Calculated properties

| Formula | Symmetry | Case | Theory | Remark | Result |
|---|---|---|---|---|---|
| Ti2AlC MAX phase | - | Pt_Al, 1/8 substitution | DFT (PBEsol) | - | mean density of states in a window of roughly ±0.4 eV centred on E_F 0.515 states/eV per atom |
| TiNb10 | C2/m | (001) surface, 18.5 Å film | DFT (r2SCAN) | - | mean density of states in a window of roughly ±0.2 eV centred on E_F 1.392 states/eV per atom |
| HfZrO | P2/m | - | DFT (PBEsol) | - | mean density of states in a window of roughly ±0.4 eV centred on E_F 0.336 states/eV per atom |
| Rb4Ag2As2SeS7 | P1 | middle one of the dopant pairs | vdW-DF2 | doubtful: it includes the strain energy of another functional's geometry | binding energy E_b of the defect pair (negative for attraction) -0.004 eV |
| Sn2GeSi11 | Cm | V_Si^{0} (site 7 of 11), 42-atom supercell, referenced to the pure elements | optPBE-vdW | doubtful: it includes the strain energy of another functional's geometry | energy of formation 2.78 eV |
| Ti4N | Cmmm | V_Ti^{0} (14-fold site), periodic cell with 30 atoms | AM05 | - | mean density of states in a window of roughly ±0.4 eV centred on E_F 1.010 states/eV per atom |
| Ti2Mo4Si5 | C2/c | - | DFT (PBEsol) | doubtful: it relaxed to a cell whose proportions differ from the given one's by over 8% | mean density of states in a window of roughly ±0.4 eV centred on E_F 0.636 states/eV per atom |
| SiP2O7 | P2_1/c | In_Si, 1/4 substitution | r2SCAN+D3(BJ) | - | net spin magnetisation per cell 1 Bohr magnetons; highest spin moment of any atom 0.110 Bohr magnetons |